Formula	Space group	Theory	Remark	Energy of mixing from Cd2ZnS2Te and Cd2ZnSe2Te in the I-4m2 structure [meV/atom]
Cd2ZnSeSTe	Imm2	SCAN+rVV10	doubtful: it includes the strain energy of another functional's geometry	3.526